Compound & Method & Work of separation [J/m^2] & d_min (film–substrate) [Å] & Interfacial dipole energy [eV] \\
\hline
monoclinic Al₂O₃(100) deposited on cubic InP(110) & r²SCAN+rVV10 & 0.301 & 2.91 & 0.255 \\